Calculated properties

- Ga<sub>3</sub>InZn<sub>2</sub>O<sub>8</sub> (R-3m), lattice parameters set to Zn<sub>2</sub>InAl<sub>3</sub>O<sub>8</sub> values: DFT-LDA (remark: doubtful) hole mass (harmonic mean over directions) 2.721 m_e
- BiSb<sub>3</sub>Te<sub>6</sub>, sheet: GLLB-SC hole mass (harmonic mean over directions) 0.636 m_e